DFT results

| Formula | Space group | System | Method | Result |
|---|---|---|---|---|
| Ta5NbC3 | Cm | V substituting for Ta (site 1 of 5), 20% V | r²SCAN | N(E) within ~0.4 eV of E_F 0.328 states/eV per atom |
| HfMoZrTi2N5 | Cm | - | RPBE | N(E) within ~0.4 eV of E_F 0.402 states/eV per atom |
| tetragonal Ga2AgHf | P4/mmm | Pt substitutional on Ag (Pt_Ag), 25% Pt doping | GGA-PBE | N(E) within ~0.4 eV of E_F 0.405 states/eV per atom |
| CuAl2O4 | I41/amd | Sb substituting for Cu, 1 in 4 | GGA-PBE | N(E) within ~0.4 eV of E_F 0.320 states/eV per atom; spin polarization P close to the Fermi level -59.92 %; net magnetic moment of the simulation cell (spin only) 1.617 μB; maximum local spin moment 0.403 μB |
| MoAl5 | P-1 | Ge substituting for Al (next to 9 Al and 3 Mo), 1 in 30 | r²SCAN+D3(BJ)-ATM | N(E) within ~0.4 eV of E_F 0.262 states/eV per atom |
| tetragonal WSi2 | I4/mmm | - | GGA-PBE | N(E) within ~0.4 eV of E_F 0.140 states/eV per atom |
| InAlNSb | R3m | S substituting for Sb, 1 in 7 | r²SCAN | N(E) within ~0.4 eV of E_F 0.169 states/eV per atom |
| tetragonal Al8NiCuMo2 | P4/mmm | neutral antisite Ni on the Mo sublattice (Ni_Mo) (next to 8 Al and 2 Cu), cell size N_atoms = 24 | AM05 | N(E) within ~0.4 eV of E_F 0.352 states/eV per atom |
| C15 Ir2Y | - | - | GGA-PBEsol | N(E) within ~0.4 eV of E_F 0.721 states/eV per atom |
| hexagonal SnWSe4 | P-6m2 | - | LDA | N(E) within ~0.4 eV of E_F 0.327 states/eV per atom |
| rhombohedral Zr3CN | R3c | - | GGA-PBE | N(E) within ~0.4 eV of E_F 0.622 states/eV per atom |
| orthorhombic VNb2ScB4 | Amm2 | Ta substitutional on vanadium (Ta_V), 1 of 4 replaced | r²SCAN | N(E) within ~0.4 eV of E_F 0.406 states/eV per atom |
| rhombohedral NbTaTi2C4 | R3m | neutral antisite Ti on the Nb sublattice (Ti_Nb), cell size N_atoms = 32 | rev-vdW-DF2 | N(E) within ~0.4 eV of E_F 0.292 states/eV per atom |
| monoclinic PdPt3Si4 | Pm | - | r²SCAN | N(E) within ~0.4 eV of E_F 0.227 states/eV per atom |
| WMoCuAl5 | P4/mmm | neutral Cu vacancy, 32-atom cell | GGA-PBE | N(E) within ~0.4 eV of E_F 0.189 states/eV per atom |
| hexagonal CSi5 | P-6m2 | neutral Si vacancy (V_Si) (site 4 of 5), cell size N_atoms = 36 | GGA-PBEsol | N(E) within ~0.4 eV of E_F 0.192 states/eV per atom |